Computed values

orthorhombic manganese iron oxide Mn2FeO5 (Cmcm, #63) by r²SCAN+rVV10 -> net moment 0.25 μB/atom
monoclinic intermetallic Ba3IrAu (P2_1/m, #11) by optB86b-vdW -> net moment 0.00 μB/atom